When the reaction O-SnBr3* + H2O → O-SnBr2(OH)* + HBr (co-reactant's ligand exchange; following O-H* + SnBr4 → O-SnBr3* + HBr; the grafted Sn is bonded to one O of the surface) on α-cristobalite SiO2(101) surface with 4.9 single silanol groups/nm² (1.63 nm² supercell) is calculated with r2SCAN+rVV10, the highest occupied level of the slab relative to the vacuum level before the reaction is -8.02 eV, the lowest unoccupied energy level of the starting slab with respect to vacuum is -3.98 eV and the outward dipole moment of the cell at the transition state relative to the unreacted surface is -0.42 e Å.